CdHg3S4 in P-43m was studied in PET-OMAD-S (machine-learned potential), where its polycrystalline transverse sound velocity equals 1.472 km/s and its θ$_{D}$ from elastic constants equals 168.9 K.
Li$_{4}$ZnCd$_{3}$As$_{4}$ in P$\bar{4}$3m, #215 was studied in PET-OMAD-S (machine-learned potential), where its polycrystalline transverse sound velocity equals 2.505 km/s and its θ$_{D}$ from elastic constants equals 308.0 K.
Within PBEsol, gallium monoarsenide (GaAs) (-1.5% [110] uniaxial strain) is found to have a polycrystalline transverse sound velocity of 2.848 km/s and a θ$_{D}$ from elastic constants of 333.4 K. In the lab, unstrained GaAs (F-43m) shows a transverse speed of sound of 3.35 km/s (single crystal, 300 K, piezoelectrically active shear mode). In the lab, unstrained GaAs (zincblende, F-43m) shows a Debye temperature of 344 K (300 K).
Cs$_{3}$Br$_{2}$Cl in P$\bar{3}$m1, #164 was studied in PBEsol, where its polycrystalline transverse sound velocity equals 1.460 km/s and its θ$_{D}$ from elastic constants equals 145.1 K.
Hf2CN in P4/mmm was studied in PET-OMAD-S (machine-learned potential), where its polycrystalline transverse sound velocity equals 3.561 km/s and its θ$_{D}$ from elastic constants equals 515.2 K.
Sc$_{4}$BiSb$_{3}$ in Pm$\bar{3}$m, #221 was studied in PET-OMAD-S (machine-learned potential), where its polycrystalline transverse sound velocity equals 2.392 km/s and its θ$_{D}$ from elastic constants equals 271.6 K.
Within PET-OMAD-S (machine-learned potential), CuAgIn$_{2}$Te$_{4}$ in I$\bar{4}$, #82 is found to have a polycrystalline transverse sound velocity of 1.621 km/s and a θ$_{D}$ from elastic constants of 171.8 K.
Within PBEsol, ordered AlAs$_{0.5}$P$_{0.5}$ in P$\bar{4}$m2, #115 is found to have a polycrystalline transverse sound velocity of 3.724 km/s and a θ$_{D}$ from elastic constants of 442.8 K.
Ba$_{2}$Mg$_{4}$SbAs$_{3}$ in Cm, #8 was studied in PET-OMAD-S (machine-learned potential), where its polycrystalline transverse sound velocity equals 2.617 km/s and its θ$_{D}$ from elastic constants equals 284.7 K.
Within PBEsol, B$_{3}$N$_{2}$As in I$\bar{4}$m2, #119 ((001) in-plane biaxial strain of -1.6%) is found to have a polycrystalline transverse sound velocity of 7.008 km/s and a θ$_{D}$ from elastic constants of 1153 K.
Within PBEsol, GeO2 in I41/amd is found to have a polycrystalline transverse sound velocity of 4.024 km/s and a θ$_{D}$ from elastic constants of 610.1 K. When GeO2 (amorphous) is measured, the transverse speed of sound is 2.21 km/s (290 K). When GeO2 (tetragonal, P42/mnm) is measured, the Debye temperature is 870 K.
ordered InSb$_{0.5}$As$_{0.5}$ in P$\bar{4}$m2, #115 was studied in PET-OMAD-S (machine-learned potential), where its polycrystalline transverse sound velocity equals 1.960 km/s and its θ$_{D}$ from elastic constants equals 206.5 K.